| Formula | Case | Method | Remark | Mean nickel–ligand oxygen bond length [Å] | Mean bond length from Ni to the ligand's OH [Å] | Average Ni–OH₂ bond length [Å] | no. of H-bonds donated to outer H₂O | Number of H-bonds accepted by the solute from the outer waters |
|---|---|---|---|---|---|---|---|---|
| [Ni(HO2)(H2O2)(O2)(H2O)3](aq) | octahedral, quartet, ligand bound by 2 O and 1 OH, protonated at O ×2 and coordinated O; ligand, in any protonation state: peroxide | B3LYP-D4/C-PCM with 12 explicit outer waters | a ligand is largely a radical, so the oxidation state is only formal | 2.037 | 2.194 | 2.108 | 7 | 5 |